compound, symmetry, system, functional, result, experiment
CsCl-type LuAu, -, "lutetium-site zirconium, x_Zr = 25%", PBEsol+SOC, density of states within about 0.4 eV of the Fermi level 0.727 states/eV per atom, -
GeSi2N4, Pm, "Bi substituting for Ge (site 2 of 2), 12.5% Bi", PBEsol, lattice constant a 7.746 Å; lattice constant b 2.991 Å; lattice constant c 7.812 Å; mean distance from the doped site to its 4 nearest neighbours 2.127 Å; change in volume per atom 2.116 %, -
orthorhombic Zr3AlN, Cmcm, "neutral antisite aluminum on the zirconium sublattice (15-fold site), supercell of 30 atoms", PBE, density of states within about 0.4 eV of the Fermi level 0.600 states/eV per atom, -
manganese phosphide (MnP), -, "film, in (100) orientation,, about 8 Å thick, with tellurium in place of the outermost phosphorus", PBE, mean distance to the nearest neighbour 2.368 Å; height between the outermost atoms 8.911 Å; distance from a replaced site to the nearest atom of the rest of the film 2.720 Å, -
monoclinic W2S3Se, Cm, "isolated sheet, 1-layer slab", PBE, hole mass (harmonic mean over directions) 0.427 m_e, -
rhombohedral ZrTiC2, R-3m, "neutral zirconium vacancy, supercell of 28 atoms", PBEsol, mean outward shift of the defect site's first shell of neighbours 0.069 Å; largest shift of a host atom 0.072 Å, -
corundum (alumina), -, -, PBEsol, elastic constant C44 141.4 GPa; Poisson's ratio (Hill average) 0.239; longitudinal speed of sound in a polycrystal 10.62 km/s; transverse speed of sound in a polycrystal 6.224 km/s; elastic Debye temperature 1004 K, "C44 147.39 GPa (trigonal, single crystal, 300 K), Poisson's ratio 0.22 (α (corundum), 293 K), longitudinal speed of sound 10.8 km/s (α-corundum structure, polycrystal, bulk density 3.987 g/cm3), transverse speed of sound 6.37 km/s (corundum), Debye temperature 990 K (sapphire, 298 K)"
tetragonal barium tritelluride (BaTe3), P-42_1m, "(100) slab, t_film = 7.9 Å", PBE, electron affinity 3.4 eV, -